| crystal | space group | theory | ΔH_f [eV atom⁻¹] | observed |
|---|---|---|---|---|
| tetragonal Sr₂CoAl₈ | P4/mmm | DFT-r2SCAN | -0.1 | - |
| orthorhombic Y₃ThBi₄ | Cmmm | DFT-r2SCAN | -1.0 | - |
| Gd5C2Cl9 | P21/c | DFT-r2SCAN | -2.2 | - |
| T1-pentamolybdenum trisilicide | - | DFT-r2SCAN | -0.4 | formation enthalpy = -0.368 eV/atom (298 K) |
| orthorhombic La₃ZnN | Pnma | r2SCAN+rVV10 | -0.8 | - |
| trigonal SrCo₂(PO₄)₂ | P3̄ | r2SCAN+U | -2.4 | - |
| KZnScTe3 | Cmcm | DFT-r2SCAN | -1.2 | - |
| SnSeS | P21/c | r2SCAN+rVV10 | -0.4 | - |
| tetragonal SrNi₂As₂ | I4/mmm | DFT-r2SCAN | -0.7 | - |
| tetragonal AgUF₆ | P4₂/m | r2SCAN+U | -3.1 | - |
| rhombohedral MoCr₇ | R3̄m | DFT-r2SCAN | 0.1 | - |
| tetragonal HfTaN | P4/nmm | DFT-PBEsol | -1.2 | - |